Formula  Theory  Remark  Result
TaAs2 (20-1) on top of BeO (10-10)  r²SCAN+rVV10  this method failed a lab check: work of separation  work of separation 0.49 J/m²
VIr3 on GaN(000-1)  r²SCAN with HSE06 band edges  this method failed its lab check  electron barrier 1.53 eV; hole barrier 1.62 eV